Formula  Case  Functional  Remark  Result
regular Zn-O bond near the interface of amorphous Al₂O₃ on ZnO(112̄0)  0.1 Å into the ZnO from interface 1, total charge 0, reaction: Zn-O + H2 → Zn-H + H-O  DFT-HSE06  one path at one site in one model; not checked against measurements  Ea,rev 0.41 eV
H-terminated Si(110) (one H per surface Si atom)  etch step (*Si)Si(OH)3 + H2O(g) + H2O(g) → *SiH + H2O(g) + Si(OH)4(g) (H2O breaking the last Si-Si back bond, with a second H2O as the proton's relay; once the site has reacted with 2 H2O), 1.25 nm² cell  HSE06-D3(BJ)//r2SCAN+rVV10  r2SCAN+rVV10 missed its lab check on barriers; a lower path may exist; in some methods the barrier is that of a needless saddle; may include the relief of strain in an etched pit; the relay never takes the proton  Ea,rev (from an intermediate) 3.45 eV